| Formula | Space group | Functional | Result |
|---|---|---|---|
| YSc₄S₅ | Immm, no. 71 | r²SCAN | mean Bader basin volume V_Bader of Y 14.4 Å3; mean Bader basin volume V_Bader of Sc 11.0 Å3; mean Bader basin volume V_Bader of S 25.1 Å3 |
| CsMnBr2Cl | P4/mmm | r2SCAN+U+rVV10 | unsigned quadrupole coupling constant (QCC) of Mn 9.41 MHz; Mn NQR frequency ν_NQR (highest line) 2.82 MHz; Vzz at the Br nucleus 22.1 ×10²¹ V/m²; (Vxx − Vyy)/Vzz at the Br site 0.07; unsigned quadrupole coupling constant (QCC) of Br 165 MHz; Br NQR frequency ν_NQR (highest line) 82.4 MHz |